* thermal ALD of Ir on Ir(111) from Ir(EtCp)(CO)2, then CH3CH(CH3)OH, doses: 10 Pa for 2 s then 100 Pa for 10 s, with 5 s purges: a mean-field microkinetic model on rev-vdW-DF2 (worse than guessing on published processes) (remark: this model missed its lab check; the precursor already loosens a ligand as it lands; the model has no sink for the precursor's carbon, so any that stays limits growth; by-products leave only because the model's crowding weakens their binding; self-limited growth, with solid C favoured) net Ir GPC at 200 °C 0.15 atoms/nm²